DFT results

Formula  Symmetry  Method  Remark  ΔE_mix vs. Pna21 ZnGeN₂ and Pna21 CdGeN₂ [meV per atom]
triclinic ZnCd₃Ge₄N₈  P1  vdW-DF-C09  doubtful: it includes the strain energy of another functional's geometry  13.99